First-principles data

compound, case, functional, change in the slab's outward dipole per supercell on going from the initial surface to the saddle point [e Å], "Δμ⊥ of the cell (outward), products adsorbed relative to the surface before the step [e Å]"
clean (110) surface of GaP, "reaction SbH3(g) → SbH2* + H* (dissociative adsorption; SbH2 goes to the Ga atom and H to the P atom) at two bonded surface atoms (bare Ga and bare P), simulation box cross-sectional area: 1.25 nm2", r2SCAN+rVV10, 0.22, 0.01